transition-state theory on r²SCAN+rVV10 gives the reaction NH2* + H* → NH3(g) (recombinative desorption) at two neighbouring top atoms (Ga-NH2 and Ga-H) on otherwise hydrogen-covered GaN (0001) face with a single Al atom incorporated at the closest equivalent outermost-layer site not directly bonded to the reaction center (0.75 ML H coverage, 1.05 nm² surface cell) (remark: this method missed its lab check on barriers; the products lie above the transition state; the surface rearranged as it relaxed) a log10 of the rate coefficient in s⁻¹ for crossing the barrier from the path's starting point at 700 °C of 5.4, a log10 of the rate coefficient in s⁻¹ for crossing the barrier from the path's starting point at 900 °C of 6.9 and a log10 of the rate coefficient in s⁻¹ for crossing the barrier from the path's starting point at 1100 °C of 7.9. transition-state theory on r²SCAN+rVV10 predicts that the reaction AsH3(g) → AsH2* + H* (dissociative adsorption) at the two atoms of one dimer (bare Si and bare Si) on otherwise bromine-terminated Si(001) 2x1 surface (2.36 nm² surface cell) (remark: this method missed its lab check on barriers) has a lg(k/s⁻¹), adsorbed state → TS, at 400 °C of 9.3, a lg(k/s⁻¹), adsorbed state → TS, at 600 °C of 10.1, a lg(k/s⁻¹), adsorbed state → TS, at 800 °C of 10.6 and a lg(k/s⁻¹), adsorbed state → TS, at 1000 °C of 10.9.